Computed values

With r2SCAN, we obtain for Zn3SiGe2P6 (C2) a cell volume per atom of 19.5 Å3/atom. With PBEsol, we obtain for Sr2Mn2OSe2F2 (I4/mmm) a cell volume per atom of 17.2 Å3/atom. Calculations on InAlPAs (Pmm2) (+1% (001) biaxial strain) with rSCAN yield a cell volume per atom of 24.3 Å3/atom. Calculations on Co4PtNi (P6/mmm) with r2SCAN+rVV10 yield a cell volume per atom of 11.7 Å3/atom.